We ran HSE06 on r2SCAN geometries on an O atom (bonded to 3 In; 3.49 Å from the defect) at interstitial H (charge -1; as H on metal; nearest metals Ga at 1.7 Å, Zn at 1.8 Å, Zn at 2.6 Å, In at 3.0 Å and Ga at 3.1 Å) in amorphous InGaZnO$_4$ quenched at 270 K/ps (remark: such values missed their lab check; a learned potential made the glass; usually not the lowest form at this charge) and found that its quadrupole coupling C_Q of ¹⁷O is 4.52 MHz.